DFT results

An O atom (bonded to 2 In and 1 Ga; 3.18 Å from the defect) at interstitial H (charge -1; as a hydroxyl; nearest metals Zn at 2.3 Å, In at 2.6 Å, In at 2.7 Å, In at 2.8 Å and Ga at 2.9 Å) in InGaZnO4 in a low-density amorphous state at 4.75 g/cm³ was studied in r²SCAN (remark: not checked against measurements; a learned potential made the glass; metals trap two of the electrons, and in HSE06 such forms are almost never as stable as charge +1; includes a lasting rearrangement of the glass; without the cell's charged background, about 0.2 eV higher per unit of positive charge; with the core hole its sign may differ), where its initial-state O 1s core-level shift (CLS) from the mean O binding energy in the defect-free film equals -0.36 eV and its O 1s binding energy shift without final-state effects, relative to the same atom in the absence of the defect equals -0.45 eV.